surface decomposition of CH3CH(CH3)N* to CH3C(CH3)N* + H* on the Al termination of Ni2Al3(10-11); harmonic transition-state theory on rev-vdW-DF2 (remark: this method missed its lab check on barriers); 200 °C forward rate constant, log10(k/s⁻¹) 7.5; 300 °C forward rate constant, log10(k/s⁻¹) 8.4; 400 °C forward rate constant, log10(k/s⁻¹) 9.1; log10 of the reverse rate constant in s⁻¹ at 300 °C, per site at unit coverages 8.3
CH4 oxidative addition at Ir(Me-amd)(CO) forming IrH(Me-amd)(CH3)(CO) in the gas phase, Me-amd: N,N'-dimethylacetamidinate; r2SCAN-D4//ωB97X-D3(BJ) (remark: the same calculation in ωB97M-V missed its lab check on transition metals' reaction enthalpies); heat of reaction ΔH at 298 K -104.3 kJ mol⁻¹
outward migration of fluorine at the Si-terminated (112) face of tetragonal MoSi2, the most weakly bound atom of an adsorbed layer of 4.8 F atoms/nm² (4 per cell), with the others left on the surface, from its most stable site up to 2.15 Å deep to that on the surface; rev-vdW-DF2 + harmonic transition-state theory (remark: not checked against measurements; a host atom moved far off its site; the highest saddle may be that of a move along the surface; the saddle leads to a state with a displaced host atom); log10 of the rate coefficient in 1/s at 200 °C 0.9; log10 of the rate coefficient in 1/s at 300 °C 3.1; log10 of the rate coefficient in 1/s at 400 °C 4.7
adsorbed CH3NH splitting into adsorbed CH3 and NH on θ-CuAl2(101) (Al/Cu-terminated); harmonic transition-state theory on optB88-vdW//rev-vdW-DF2 (remark: the same calculation in rev-vdW-DF2 missed its lab check on barriers); 200 °C forward rate constant, log10(k/s⁻¹) -5.9; 300 °C forward rate constant, log10(k/s⁻¹) -2.4; 400 °C forward rate constant, log10(k/s⁻¹) 0.1; log10 of the reverse rate constant in s⁻¹ at 300 °C, per site at unit coverages -7.9
monoclinic hafnia, Al-for-Hf substitution next to a S-for-O substitution, charge 0, spin 1/2, on the O site with 3 Hf at a mean 2.08 Å, about C1 symmetry, nucleus: Al with 4 O at 1.76 to 2.09 Å and 1 S at 2.25 Å, part of the defect, 2.25 Å from the atom with the most spin; r2SCAN on HSE06 geometries (remark: this charge is never the stable one); quadrupole coupling constant CQ(²⁷Al) -7.14 MHz; integrated spin magnetization in the atom's Voronoi volume -0.003 electrons
ZrSiO4 (I41/amd), Nb on Zr's site; G0W0 from r2SCAN + r2SCAN relaxation energies (remark: less sure for a partly filled d or f shell; the host's gap may be too narrow; not converged with the cell's size; not checked against measurements); donor level (+1/0) above Ev 4.08 eV
gallium phosphide, Hf-for-Ga substitution, charge 0, spin 1/2, about D2 symmetry, nucleus: Ga with 4 P at 2.35 to 2.37 Å, 3.92 Å from the atom with the most spin, mean of 4 alike; r2SCAN on HSE06 geometries (remark: the isotropic part lacks core polarization; in a test radical the isotropic part was over 25% off the all-electron value); ⁶⁹Ga isotropic hyperfine coupling 245 MHz; anisotropic part (A∥ − a_iso)/2 of the ⁶⁹Ga hyperfine interaction 4.98 MHz
gallium nitride, Ca-for-Ga substitution next to a Mn-for-Ga substitution, in its lowest form at each charge; HSE06 (remark: not checked against measurements); lowest principal value of the force dipole tensor at defect charge q = -1, Fermi level at the top of the valence band (positive when it dilates the crystal) 11.0 eV; middle of the three eigenvalues of the elastic dipole P, charge state q = -1, Fermi level pinned at the VBM, P > 0 for expansion 16.6 eV; P_max(q = -1, EF = E_VBM), largest eigenvalue of the elastic dipole tensor (positive = expansion) 17.7 eV
diamond cubic Si (Fd-3m), Se on Si's site next to Te on Si's site, net spin 1 μB at charge +1 and 0 μB at charge 0; DD-r2SCAN (remark: depends on the cell's size; such values missed their lab check); relaxation energy in charge state +1, from the equilibrium geometry of charge state 0 0.01 eV; Huang–Rhys factor in charge state +1, starting from the geometry of charge state 0 0.91; effective phonon energy ħΩ in charge state +1, along the +1/0 configuration coordinate 16 meV; relaxation energy in charge state 0, from the equilibrium geometry of charge state +1 0.01 eV; Huang–Rhys factor in charge state 0, starting from the geometry of charge state +1 0.89; effective phonon energy ħΩ in charge state 0, along the +1/0 configuration coordinate 15 meV
V_O carrying 2 extra F atoms near the HfO2/Ge(001) heterointerface, 0.4 Å into the amorphous HfO2 from interface 1, the upper (001) face of Ge against HfO2; TASK (remark: one site in one model; includes a wider rearrangement of the stack; the same calculation in HSE06 missed its lab check); trap energy ET − EV for the 0/-2 transition, referenced to the Ge valence band 0.72 eV
WO on Si-terminated tetragonal WSi2(112) with 12.1 preadsorbed O atoms per nm², 1.24 nm² cell; optB88-vdW//rev-vdW-DF2 (remark: the same calculation in rev-vdW-DF2 missed its lab check on clean surfaces; the surface itself rearranges; the layer rearranges into a higher form than its reference, and a lower one may exist; may include a further rebuilding of the surface); formation energy referenced to solid W and gas-phase H2O and H2 1.62 eV; weakening of adsorption relative to the clean surface (positive if weaker) 2.13 eV
the reaction Ru(EtCp)2* → Ru(cyclo[C(CHCH3)CHCHCHCH])(EtCp)* + H* on Al-terminated RuAl(100) precovered with 2.5 CH3 per nm², 1.61 nm² cell; RPBE//rev-vdW-DF2 (remark: any barrier to entering the layer is left out); apparent activation barrier, referenced to the gas-phase reactant 1.95 eV
InP (110) surface, otherwise clean, reaction C2H5* + H* → C2H6(g) (recombinative desorption) at two bonded surface atoms (In-C2H5 and P-H), 1.47 nm² cell; r2SCAN+rVV10 (remark: not checked against measurements); energy of reaction to the separated products -0.10 eV; reaction energy ΔE before by-product desorption, products adsorbed -0.41 eV; desorption energy of the gaseous product 0.31 eV
chd adsorbed on Mo(110) precovered with 1.7 PhEt per nm², 1.75 nm² cell, PhEt: ethylbenzene, chd: 1,3-cyclohexadiene; RPBE//rev-vdW-DF2 (remark: the same calculation in rev-vdW-DF2 missed its lab check on clean surfaces; the search may have missed a lower arrangement of the layer); energy of adsorption (negative = exothermic) -0.24 eV
hafnium carbide (Fm-3m), vacancy-mediated migration of Pd, on Hf's site, paired with a vacancy of Hf; RPBE on r2SCAN geometries (remark: the same calculation in r2SCAN missed its lab check; a lower path may be missing); extrinsic diffusion activation energy (fixed vacancy concentration) 3.21 eV
HCO* on CH2CHCH2-precovered Ru(0001), 2.9 CH2CHCH2 nm⁻², 1.02 nm² cell; r2SCAN+rVV10//rev-vdW-DF2 (remark: the same calculation in rev-vdW-DF2 missed its lab check on clean surfaces; an adsorbed state may be short-lived); formation energy relative to CH4(g), H2O(g) and H2(g) 1.17 eV
reaction Ir(MeCp)(cod)* → Ir(cyclo[CCH2CH2CHCHCH2CH2CH])(MeCp)* + H* on Ir(211) precovered with 7.7 O per nm², 1.82 nm² cell, cod: 1,5-cyclooctadiene; rev-vdW-DF2 (remark: this method missed its lab check on clean surfaces' barriers; it binds differently on the clean surface); difference in gas-referenced transition-state energy between the covered and clean surfaces (covered − clean) 3.66 eV
niobium disilicide (P6_222), vacancy-mediated migration of Pd, on Nb's site, paired with a vacancy of Nb, rich limits set by the pure elements or spontaneous vacancies, ignoring other compounds; r²SCAN (remark: this method missed its lab check; an upper bound; diffusion in real samples may be far faster); Ea for diffusion, equilibrium cv, Nb-rich 8.47 eV; Ea for diffusion, equilibrium cv, Si-rich 6.86 eV
alpha-quartz silica (P3_221), C-for-O substitution next to a S-for-O substitution, in its lowest form at each charge; HSE06 (remark: the supercell may bias an open shell's anisotropy; not checked against measurements); lowest principal value of the force dipole tensor at defect charge q = +1, Fermi level at the top of the valence band (positive when it dilates the crystal) -6.5 eV; middle of the three eigenvalues of the elastic dipole P, charge state q = +1, Fermi level pinned at the VBM, P > 0 for expansion 1.4 eV; P_max(q = +1, EF = E_VBM), largest eigenvalue of the elastic dipole tensor (positive = expansion) 5.3 eV
amorphous In-Zn oxide (In:Zn = 2:1), O atom (bonded to 3 In and 1 Zn at 2.03 to 2.38 Å), defect-free, quenched sample 3; r2SCAN with semicore states (remark: such values missed their lab check; a learned potential made the glass); nuclear quadrupole coupling constant C_Q of ¹⁷O 2.28 MHz
m-HfO2(-111) fluorinated to 18.3 F per nm², reaction Hf(CH3COO)* + 3 F* → Hf vacancy + HfF3(CH3COO)(g) at a top Hf atom (originally bonded to 6 F; already out on the surface, 6.3 Å from its lattice site), in a rebuilt form of the surface, 1.31 nm² cell; HSE06-D3(BJ)//r2SCAN+rVV10 (remark: not checked against measurements; the surface has many rebuilt forms, and lower ones may exist; the surface is metastable, as it has a lower form); energy required for desorption of the etch product 3.11 eV
rutile titanium dioxide, Ru-for-Ti substitution, net spin 2 μB at charge +2 and 3 μB at charge +1; HISS (remark: a lower electronic state was found; depends on the cell's size; such values missed their lab check); relaxation energy in charge state +2, from the equilibrium geometry of charge state +1 0.83 eV; Huang–Rhys factor in charge state +2, starting from the geometry of charge state +1 23; effective phonon energy ħΩ in charge state +2, along the +2/+1 configuration coordinate 28 meV; relaxation energy in charge state +1, from the equilibrium geometry of charge state +2 1.11 eV; Huang–Rhys factor in charge state +1, starting from the geometry of charge state +2 32; effective phonon energy ħΩ in charge state +1, along the +2/+1 configuration coordinate 29 meV
h-boron nitride, C-for-N substitution, net spin 1 μB at charge 0 and 0 μB at charge -1; r²SCAN; offset ΔQ of the potential energy curve minima for charge states 0 and -1 0.40 amu^½ Å; maximum atomic displacement between charge states 0 and -1 0.05 Å
a-InGaZnO (In:Ga:Zn = 1:3:2), O atom (bonded to 1 In, 1 Ga and 2 Zn; 3.88 Å from the defect) at interstitial H (charge -1; as a hydroxyl; nearest metals Zn at 2.3 Å, Zn at 2.4 Å, Ga at 2.6 Å, In at 2.6 Å and In at 3.0 Å); HSE06 on r2SCAN geometries (remark: such values missed their lab check; a learned potential made the glass; metals trap two of the electrons, and in HSE06 such forms are almost never as stable as charge +1); nuclear quadrupole coupling constant C_Q of ¹⁷O 2.38 MHz
amorphous In-Ga-O with In:Ga = 1:2, Ga atom (neighbours O at 1.85, 1.94, 2.05 and 2.05 Å; H at 1.72 Å; nearest metal Ga at 2.96 Å; 1.72 Å from the defect) at an O vacancy holding one H (charge +1; as H on metal; the missing O was bonded to 1 In and 2 Ga; nearest metals Ga at 1.9 Å, In at 2.3 Å, Ga at 2.5 Å, Ga at 2.8 Å and Ga at 3.5 Å); HSE06 on r2SCAN geometries (remark: such values missed their lab check; a learned potential made the glass); NQCC C_Q for Ga-71 22.3 MHz; quadrupolar asymmetry 0.64
Ga3AlP4 (P-43m), Re on Al's site, an ordered alloy; HSE06 (remark: spin-orbit coupling matters here, and is left out; less sure for a partly filled d or f shell); donor level (+1/0) above Ev 0.53 eV; donor level (+1/0) below Ec 1.76 eV; acceptor level (0/-1) above Ev 1.89 eV; acceptor level (0/-1) below Ec 0.39 eV
the gas-phase oxidative addition Pt(acac)2 + CH3OH → PtH(CH3O)(acac)2, acac: acetylacetonate; transition-state theory with Eckart tunneling on ωB97M-V//ωB97X-D3(BJ) (remark: this method missed its lab check on rates; may be far slower at low pressure); common logarithm of the limiting high-pressure reaction probability per collision at 100 °C -31.6; common logarithm of the limiting high-pressure reaction probability per collision at 200 °C -26.0; common logarithm of the limiting high-pressure reaction probability per collision at 300 °C -22.3; common logarithm of the limiting high-pressure reaction probability per collision at 400 °C -19.7
an O dangling bond (backed by one Ge) near the interface of GeO2 on Ge(110), 1.6 Å into the amorphous GeO2 from interface 1, Fermi level at the VBM of Ge, against H2 molecules; HSE06 (remark: one site in one model; the defect moves or rebonds away from this site; a nearby site is lower; a lower state of another sort isn't counted; not checked against measurements); E_form(q = +1) with respect to the H-passivated site 2.16 eV
a-SiCN:H with 21 at.% H (modeled as Si46N32C26H28), reaction Si-H + HBr → Si-Br + H2 of one molecule with one Si-H bond, at one 1.49 Å bond picked for a low product, with the attacked Si bonded to 1 H, 2 N and 1 C, and the leaving H to 1 Si; r2SCAN+rVV10 (remark: this method missed its lab check on reaction energies; the glass is a bond-switching model; this glass's gap and easiest reactions may be those of defects); energy change on reaction (starting from the free gas and the empty glass, by-product lost to the gas phase, negative if energetically favoured) -1.18 eV
wurtzite GaN co-doped with Ca (8.33% of cation sites) and Si (8.33% of cation sites), (0001) film at 0% biaxial strain, one quasi-random Ga40Ca4Si4N48 cell; PBEsol (remark: the same calculation in r2SCAN+rVV10 missed its lab check); basal-plane high-frequency permittivity ε∞,11, 3 ∥ c 5.85; out-of-plane optical dielectric constant (parallel to c) 6.04
Si dangling bond back-bonded to two Si and one O near the HfO2/Si(001) interface, 0.4 Å into the Si from interface 1, the upper (001) face of Si against HfO2, total charge 0, reaction: Si• + H2S → Si-SH + H; r2SCAN+rVV10 (remark: one path at one site in one model; the bonds that change differ from those named; the released atom ends up bonded, not free; not checked against measurements); apparent activation energy relative to the separated neutral dangling bond and gas-phase H2S 0.06 eV; final-state energy on the reaction path, measured from the unreacted neutral dangling bond and isolated H2S -0.31 eV
reaction [CH3][N]1[SiH]2[N]([CH3])[C]12[CH3]* → cyclo[C(CH3)(NCH3)N(CH3)SiH]* on Co(0001); RPBE//rev-vdW-DF2 (remark: not checked against measurements); energy of reaction with all species adsorbed separately 1.78 eV